r2SCAN gives V_O–N complex near the a-HfO2/a-SiO2 interface (z = 2.7 Å into amorphous HfO2, with z = 0 at interface 1) (remark: one site in one model; a metastable level in HSE06; the glass itself may hold the carrier; the defect moves or rebonds away from this site; includes a wider rearrangement of the stack; the same calculation in HSE06 missed its lab check) an E(+3/+2) − EV, with EV of amorphous HfO2 of 0.83 eV and an E(+2/+1) − EV, with EV of amorphous HfO2 of 0.68 eV.
HSE06 predicts that interstitial O near the interface of amorphous HfO2 on amorphous Al2O3 (1.7 Å into the amorphous Al2O3 from interface 1, bonded to 2 Al + 1 Hf at charge +2, bonded to 3 Al at charge -2) (remark: one site in one model; includes a wider rearrangement of the stack; its depth differs with its charge; this method missed its lab check) has an E(0/-2) − EV, with EV of amorphous HfO2 of 2.09 eV, a (0/-2) charge transition level below the CBM of amorphous HfO2 of 3.46 eV, an E(0/-2) − EV, with EV of amorphous Al2O3 of 2.18 eV and a (0/-2) charge transition level below the CBM of amorphous Al2O3 of 3.26 eV.
HSE06 predicts that a vacant Si site near the boundary between HfO2 and a Si(001) substrate (0.3 Å into the Si from interface 2, the lower (001) face of Si against HfO2, at a site bonded to 2 O + 2 Si) (remark: one site in one model; one charge is only metastable; the defect moves or rebonds away from this site; includes a wider rearrangement of the stack; this method missed its lab check) has an E(+1/0) − EV, with EV of amorphous HfO2 of 1.92 eV and a (+1/0) charge transition level below the CBM of amorphous HfO2 of 3.63 eV.
HSE06 gives As on In's site near the interface of HfO2 on In-terminated InAs(001) (3.5 Å into the InAs from interface 2, the lower cation-terminated (001) face of InAs against HfO2, at a site bonded to 4 As) (remark: one site in one model; one charge is only metastable; this method missed its lab check) an E(+2/0) − EV, with EV of amorphous HfO2 of 2.64 eV, a (+2/0) charge transition level below the CBM of amorphous HfO2 of 2.91 eV, an E(+1/0) − EV, with EV of InAs of 0.46 eV, a conduction band minimum of InAs minus the (+1/0) charge transition level of -0.21 eV, an E(+1/0) − EV, with EV of amorphous HfO2 of 2.58 eV and a (+1/0) charge transition level below the CBM of amorphous HfO2 of 2.98 eV.